Simulation summary

compound  system  functional  remark  result
α-cristobalite SiO₂(101) surface with a single-silanol density of 4.9 nm⁻²  reaction O-H* + SiMe3(NMe2) → O-SiMe3* + HNMe2 (SiMe3(NMe2) = (dimethylamino)trimethylsilane), in-plane cell area 1.63 nm²  ωB97M-V//r²SCAN+rVV10  not checked against measurements  reaction energy to the adsorbed products, relative to the separated reactants -1.25 eV; reaction energy including product desorption, relative to the separated reactants -0.92 eV; desorption energy of the gaseous by-product 0.33 eV
amorphous Si₃N₄ surface terminated with 4.3 NH₂ and 4.3 NH per nm²  etch step (*N)3SiF + HF(g) + NH3(g) → (*N)2SiF2 + *NH + NH3(g) (HF breaking the Si-N back bond, with NH3 as the proton's relay), fourfold-coordinated Si, initially 1.60 Å from F and 1.73/1.76/1.78 Å from its N neighbors, 1.73 Å bond dissociates, 1.16 nm² simulation cell  HSE06-D3(BJ)//r²SCAN+rVV10  not checked against measurements; its edge-sharing tetrahedra may be unusually reactive; one patch of a glass that a learned potential made; one site of one small amorphous model; other bonds change too; the surface is metastable, as it has a lower form  energy of reaction for infinitely separated reactants and products -0.20 eV; ΔE_rxn from isolated reactants to adsorbed products (before desorption) -0.67 eV
the reaction Ru(PhEt)* + O* → Ru(cyclo[C(CHCH3)CHCHCHCHCH])* + OH* on Ru(0001)  PhEt: ethylbenzene  RPBE//rev-vdW-DF2  this method puts whole depositions too far uphill  ΔEr (each adsorbed species calculated separately) 1.12 eV
bare Mo(110)  reaction MoCl5 → MoCl4* + Cl* at a full inhibitor layer of hexafluoroacetylacetone (enol) (bound by Hhfac → C5HO2F6* + ½ H2; 2.6 per nm²), 1.54 nm² cell  optB88-vdW//r²SCAN+rVV10  not checked against measurements; its electronic state is in doubt  reaction energy to the adsorbed products, relative to the separated reactants -0.74 eV
SiHF(ads) → SiF(ads) + H(ads) on the Rh(111) surface  -  rev-vdW-DF2  not checked against measurements  ΔEr (each adsorbed species calculated separately) -0.93 eV
NH₃* + O* → NH₂* + OH* step on the (110) surface of IrAl with mixed Al/Ir termination  -  optB88-vdW//rev-vdW-DF2  not checked against measurements  ΔEr (each adsorbed species calculated separately) 0.21 eV
reaction Ir(hfac)* → Ir* + hfac* on Ir(111)  hfac: hexafluoroacetylacetonate  r²SCAN+rVV10//rev-vdW-DF2  this method puts whole depositions too far uphill  ΔEr (each adsorbed species calculated separately) 0.17 eV
decomposition of surface-bound SiH₃OCH(CH₃)₂ to surface-bound CH₃CH(CH₃)O and SiH₃ on silicon-terminated C54-TiSi₂(111)  -  RPBE//rev-vdW-DF2  not checked against measurements  ΔEr (each adsorbed species calculated separately) -0.05 eV
the reaction Ti(NH2)I* + H* → Ti(NH2)* + HI* on N/Ti-terminated TiN(100)  -  r²SCAN+rVV10//rev-vdW-DF2  this method puts whole depositions too far uphill  ΔEr (each adsorbed species calculated separately) 2.92 eV
otherwise clean silicon (001)-2×1 surface with one carbon atom just beneath the site  reaction PH2* → PH* + H* (decomposition of an adsorbed fragment; the group's H moves to a surface Si atom that is three or more bonds from its site, and its P atom bonds to a surface Si atom that is two bonds from its site) at the two atoms of one dimer (Si-PH2 and Si-H), in-plane supercell area 2.36 nm²  rev-vdW-DF2//r²SCAN+rVV10  not checked against measurements; the initial surface has a lower form  reaction energy, E(products) − E(reactants) -1.33 eV; energy of reaction to the product, lowest-energy site found -1.38 eV
*SiH₂Cl₂ → *SiHCl₂ + *H on the Si/Ti-terminated Ti₅Si₃(0001) facet  -  RPBE//rev-vdW-DF2  not checked against measurements; its magnetic state may differ from rev-vdW-DF2's; the program warned about an electronic state  ΔEr (each adsorbed species calculated separately) -1.01 eV
the reaction Al(CH3CH(CH2)CH3)* → Al* + CH3CH(CH2)CH3* on Al/Ni-terminated NiAl(110)  -  optB88-vdW//rev-vdW-DF2  this method puts whole depositions too far uphill  ΔEr (each adsorbed species calculated separately) 1.27 eV